Computed values

MgCdGe2P3As in P1 was studied in WC (remark: doubtful: it includes the strain energy of another functional's geometry), where its formation energy from the elements equals -0.18 eV/atom.
Within HSE, Au<sub>4</sub>Ga in I-42m (remark: doubtful: it includes the strain energy of another functional's geometry) is found to have a formation energy from the elements of 0.01 eV/atom.
Ga2Al3N3P2 in R3m was studied in MS0, where its formation energy from the elements equals -0.63 eV/atom.
LaTiSbO<sub>6</sub> in P312 was studied in GGA-PBEsol, where its formation energy from the elements equals -2.71 eV/atom.
ReWMo<sub>2</sub>Se<sub>8</sub> in Imm2 was studied in TM (remark: doubtful: it includes the strain energy of another functional's geometry), where its formation energy from the elements equals -0.56 eV/atom.
NaSrTiBiO<sub>6</sub> in F-43m was studied in r²SCAN, where its formation energy from the elements equals -2.31 eV/atom.
MgTi3Ru4 in R-3m was studied in SevenNet-0 (machine-learned potential), where its formation energy from the elements equals -0.63 eV/atom.
Within r²SCAN, ZrRh2Ga in Fm-3m is found to have a formation energy from the elements of -0.91 eV/atom.
In experiments on MnSn2 (tetragonal, I4/mcm), the formation enthalpy is -27.4 kJ/mol (298 K). Within LDA, MnSn<sub>2</sub> (manganese distannide) in P4/mmm (remark: not the ground state; doubtful: it includes the strain energy of another functional's geometry) is found to have a formation energy from the elements of 0.26 eV/atom.
Within MACE-MPA-0 (machine-learned potential), HgGeO3 in R-3c is found to have a formation energy from the elements of -1.07 eV/atom.
Within GGA-PBEsol, Hf<sub>2</sub>Co<sub>3</sub>NiSi<sub>4</sub> in C222 is found to have a formation energy from the elements of -0.82 eV/atom.
ordered In<sub>1.5</sub>Al<sub>0.5</sub>NSb in Pmm2 was studied in GGA-PBEsol, where its formation energy from the elements equals 0.05 eV/atom.